DFT (PBE) predicts that the (110) surface of YPdGe (space group F-43m) (9.1 Å film) has a specific surface energy of 0.98 J m-2. rSCAN gives a (110) slab of rock-salt lead selenide (thickness t = 17.6 Å) (remark: doubtful: it includes the strain energy of another functional's geometry) a specific surface energy of 0.38 J m-2. DFT (PBEsol) predicts that a (010) slab of orthorhombic copper diselenide (space group Pnnm, #58) (thickness t = 15.6 Å) (remark: doubtful: it includes the strain energy of another functional's geometry) has a specific surface energy of 0.33 J m-2. DFT (PBEsol) gives a (110) slab of orthorhombic ZrSnS4 (space group Imma, #74) (thickness t = 7.6 Å) (remark: doubtful: it includes the strain energy of another functional's geometry) a specific surface energy of 0.42 J m-2.